When U₂PN₂ (P-3m1) is calculated with DFT (PBEsol), the Debye temperature from elastic constants is 383.0 K.